{"formula": "second transition state in the aqueous cleavage of the Ga-O bond of Ga(OH)2(H2O)-OSi(OH)3 (a cluster model of a silicate of Ga) by H2O2 (keeping its O-O bond)", "case": "3 further explicit waters, etchant at 1 mol/L, a path on which the metal first binds the new group; at this point: 2 H transfers", "xc": "ωB97M-V/SMD//B3LYP-D4", "Wiberg bond index of the Ga–O bond to the leaving group": 0.60, "q_IAO(central Ga) [e]": 1.38, "charge of the departing O atom in the intrinsic atomic orbital basis [e]": -1.00}